Calculated properties

With HSE06, we obtain for CuCd in Pnma (remark: doubtful) a density of states within about 0.2 eV of the Fermi energy of 0.229 states/eV per atom.
Calculations on Rb2SbF5 in Cmcm with PBEsol yield a low-frequency dielectric constant of 8.1.
Calculations on Al4PAs3 in Amm2 with PBEsol yield a longitudinal sound speed in the polycrystalline material of 6.197 km/s, a speed of sound (shear waves, polycrystal) of 3.477 km/s and a Θ_D (elastic) of 409.8 K.
With r2SCAN, we obtain for L12 CrPt3 in Pm-3m (+2.25% biaxial strain in the (110) plane, other dimensions held) a lowest zone-center optical phonon frequency (negative if imaginary) of 104.0 cm⁻¹.
Calculations on zincblende zinc sulfide in F4̄3m ((110) plane strained biaxially by +0.8%) with r2SCAN yield an energy difference ΔE with respect to the unstrained lattice of 1.163 meV per atom and a mean in-plane normal stress in the tension-positive convention of 1.183 GPa.
Calculations on Au₂SbCuIn₂ in P4̄m2 with PBEsol+SOC yield a density of states within about 0.2 eV of the Fermi energy of 0.334 states/eV per atom.
Calculations on SrCaHf₂O₆ in Imm2 with r2SCAN (remark: doubtful: two programs disagree under PBEsol) yield a lowest zone-center optical phonon frequency (negative if imaginary) of 39.12 cm⁻¹.
Calculations on ZrTiSi in I4/mmm with PET-OMat-S (machine-learned potential) yield an elastic tensor component C44 of 78.19 GPa and a Poisson's ratio (Voigt–Reuss–Hill average) of 0.278.
Experimentally, AlB2 (P6/mmm) has a formation enthalpy of -67 kJ/mol (hexagonal). Calculations on aluminum diboride in P6/mmm with RPA@r2SCAN yield a formation enthalpy of -0.05 eV atom⁻¹.
With HSE06, we obtain for CsRbK₂ZnSb₂ in R3m (at the lattice parameters of CsRbK₂ZnAs₂) a calculated band gap of 1.59 eV.
With PET-OMAD-S (machine-learned potential), we obtain for PbGeSi₄ in P3m1 (remark: without LO-TO splitting) a highest Γ-point phonon frequency of 471 cm⁻¹.
Calculations on Ba₃MgO in Pm3̄m ((001) plane strained biaxially by -1%) with r2SCAN yield a calculated band gap of 0.00 eV.
With PBEsol, we obtain for ordered In₀.₅Al₀.₅S in C2 a formation enthalpy of -0.75 eV atom⁻¹.
With PBEsol, we obtain for GeSi₅ in I4̄m2 (-2% [110] uniaxial strain) an energy difference ΔE with respect to the unstrained lattice of 2.981 meV per atom and a uniaxial stress (+ tensile, − compressive) of -2.273 GPa.
Calculations on MgCo₃Al₂ in P4/mmm with HSE06 yield a density of states within about 0.2 eV of the Fermi energy of 0.211 states/eV per atom.
Calculations on ScB₃N₄ in Pm with PBEsol yield a formation enthalpy of -1.06 eV atom⁻¹.